Calculated properties

mBEEF run on SnHfGe2 [Pmc21] finished: calculated bandgap = 0.00 eV
PBE0-1/3 run on LiLuNiPb [F-43m], +0.5% (001) biaxial strain finished: calculated bandgap = 0.97 eV
BEEF-vdW run on BiSF [Pnma] finished: calculated bandgap = 2.06 eV
r2SCAN run on Rb3ErV2O8 [P-3m1], cell parameters taken from K3ErV2O8 finished: calculated bandgap = 3.21 eV
MN12-SX run on Pt3PdIn2 [P4/mmm] finished: calculated bandgap = 0.00 eV
r²SCAN+D3(BJ) run on C6H8O4 [P1], +2.4% (010) biaxial strain finished: calculated bandgap = 3.70 eV
TM run on Ba2TcS4 [I4/mmm] finished: calculated bandgap = 0.00 eV
LAK run on BaSrAgBi [F-43m] finished: calculated bandgap = 0.17 eV